DFT results

Within DFT (LDA), CaCo₂SiP (I4mm, #107) is found to have an E_f of -0.90 eV/atom. Within r²SCAN+D3(BJ), Al₂S₂BrI (Pmm2, #25) is found to have an E_f of -1.25 eV/atom. Within DFT (r2SCAN), Pt₂Au (Immm, #71) is found to have an E_f of 0.08 eV/atom. AgAuO₂ (Cmcm, #63) was studied in DFT-PBEsol (remark: doubtful: it relaxed to a cell whose proportions differ from the given one's by over 8%), where its E_f equals 0.01 eV/atom. Ca4ZnCdAs4 (Cm) was studied in SevenNet-0 (machine-learned potential), where its E_f equals -0.96 eV/atom. Within DFT-PBEsol, Li₃TaS₃Te (R3m, #160) is found to have an E_f of -1.03 eV/atom. La2Pt2Al (Immm) was studied in DFT (r2SCAN), where its E_f equals -1.12 eV/atom. Within PET-OMat-S+D3(BJ) (machine-learned potential), Sc₃GaInN₅ (Imm2, #44) is found to have an E_f of -1.24 eV/atom. Cs₂Al₂SeS₃ (Pm, #6) was studied in vdW-DF-cx (remark: doubtful: it includes the strain energy of another functional's geometry), where its E_f equals -1.37 eV/atom. CsLi₂Sb (R3̄m, #166) was studied in DFT (r2SCAN), where its E_f equals -0.71 eV/atom. Mg₂PbI₆ (C2/m, #12) was studied in DFT (LDA), where its E_f equals -1.25 eV/atom. Within r²SCAN+rVV10+SOC, MoV₂C₂ (R3̄m, #166) is found to have an E_f of -0.37 eV/atom. Ru2Si (Fm-3m) was studied in DFT (LDA), where its E_f equals -0.09 eV/atom. Pb3Zn3Se5Te (P3m1) was studied in DFT (LDA), where its E_f equals -0.37 eV/atom. Within hybrid DFT (HSE06), Si₃Ge (C2/m, #12) is found to have an E_f of 0.02 eV/atom. Ca₂Ga₃Ge (Cm, #8) was studied in DFT-PBEsol, where its E_f equals -0.52 eV/atom. Cd2Hg2STe3 (P3m1) was studied in DFT (r2SCAN), where its E_f equals -0.37 eV/atom. Y₃GaN (Pm3̄m, #221) was studied in hybrid DFT (HSE06), where its E_f equals -1.10 eV/atom. BaLa₂HfO₆ (R3, #146) was studied in DFT (LDA) (remark: doubtful: it includes the strain energy of another functional's geometry), where its E_f equals -3.57 eV/atom. Within r²SCAN+D4, Li₂Tl₂STe₃ (C2, #5) (remark: doubtful: it includes the strain energy of another functional's geometry) is found to have an E_f of -0.60 eV/atom. Within SCAN+rVV10, Ge₂SSe₂Te (P3m1, #156) is found to have an E_f of -0.08 eV/atom. InAl₂NSb₂ (Cm, #8) was studied in hybrid DFT (HSE06), where its E_f equals -0.25 eV/atom. Cd₅SeTe₄ (Imm2, #44) was studied in SCAN+rVV10, where its E_f equals -0.48 eV/atom. Li₂B₂ZrO₆ (R3̄m, #166) was studied in DFT (r2SCAN), where its E_f equals -2.76 eV/atom.